Simulation summary

r2SCAN+rVV10 predicts that MgLa3O [Cmmm] has a width of hyperbolic range of 0.00 eV and a mean interband ε2 from 800 to 2500 nm of 40.

DFT (r2SCAN) gives Pt4Ca2LiGe3 [P-4m2] a width of hyperbolic range of 0.00 eV and a mean interband ε2 from 800 to 2500 nm of 33.

DFT (r2SCAN) gives GaMgCa [P-62m] a width of hyperbolic range of 0.00 eV and a mean interband ε2 from 800 to 2500 nm of 25.

DFT (r2SCAN) predicts that NbZr4Te4 [I4/m] has a width of hyperbolic range of 0.00 eV and a mean interband ε2 from 800 to 2500 nm of 32.

DFT (r2SCAN) predicts that Ga3InIr4Sr2 [P-4m2] has a width of hyperbolic range of 0.00 eV and a mean interband ε2 from 800 to 2500 nm of 32.

DFT (r2SCAN) gives Ga2InCa [P4/mmm] a width of hyperbolic range of 0.00 eV and a mean interband ε2 from 800 to 2500 nm of 52.

r2SCAN+rVV10 gives Sn5AuSe4 [I4/mmm] a width of hyperbolic range of 0.00 eV and a mean interband ε2 from 800 to 2500 nm of 28.

DFT (r2SCAN) predicts that Rh9Y2La [R-3m] has a width of hyperbolic range of 0.00 eV and a mean interband ε2 from 800 to 2500 nm of 59.

DFT (r2SCAN) predicts that SnZn2Ca2 [Cmmm] has a width of hyperbolic range of 0.00 eV and a mean interband ε2 from 800 to 2500 nm of 21.

r2SCAN+rVV10 predicts that Bi4Pt2Sr [P4_2/mnm] has a width of hyperbolic range of 0.00 eV and a mean interband ε2 from 800 to 2500 nm of 42.

DFT (r2SCAN) gives Zn5La [Cmmm] a width of hyperbolic range of 0.00 eV and a mean interband ε2 from 800 to 2500 nm of 60.

DFT (r2SCAN) predicts that Ni4SrAs2 [Cmmm] has a width of hyperbolic range of 0.00 eV and a mean interband ε2 from 800 to 2500 nm of 28.